DFT results

vdW-DF3-opt2 predicts that HfSn2Te6 in No. 164 has an average DOS within approximately ±0.2 eV of the Fermi level of 0.465 states/eV per atom.
DFT (PBEsol) gives Sn2GeSi in No. 25 (ε = -2.25% along [010], all other strain components zero) an average DOS within approximately ±0.2 eV of the Fermi level of 0.072 states/eV per atom, a ΔE vs. the undeformed cell of 4.782 meV/atom and a σ (uniaxial, tension positive) of -2.443 GPa.
mBEEF gives CaLaRu2Sn2 in No. 99 an average DOS within approximately ±0.2 eV of the Fermi level of 0.559 states/eV per atom.
HSE06 hybrid DFT predicts that Sr2Cd2SiGe in No. 99 has an average DOS within approximately ±0.2 eV of the Fermi level of 0.160 states/eV per atom, a Voigt–Reuss–Hill shear modulus of 30.49 GPa, an E_VRH of 74.86 GPa, an elastic constant C11 of 88.94 GPa, an elastic constant C12 of 21.57 GPa and an elastic constant C13 of 28.12 GPa.
DFT (PBEsol) predicts that BaZn2As2 in No. 123 (remark: doubtful) has an average DOS within approximately ±0.2 eV of the Fermi level of 0.299 states/eV per atom.
r2SCAN meta-GGA predicts that rutile WO2 in P42/mnm (+1% biaxial strain in the (100) plane, other dimensions held) has an average DOS within approximately ±0.2 eV of the Fermi level of 0.260 states/eV per atom, a direction-averaged Drude plasma frequency of 4.035 eV, an orientationally averaged ρλ figure of merit of 17.34 10⁻¹⁶ Ω m², a ΔE vs. the undeformed cell of 4.477 meV/atom and an average in-plane normal stress (+ tensile, − compressive) of 6.413 GPa.
r²SCAN+rVV10 predicts that W3Mo5 in P4/mmm (on the lattice of W3Cr5) has an average DOS within approximately ±0.2 eV of the Fermi level of 0.456 states/eV per atom.
HSE06 hybrid DFT gives Au2As in No. 71 an average DOS within approximately ±0.2 eV of the Fermi level of 0.270 states/eV per atom and an average vF of 9.768 10⁵ m/s.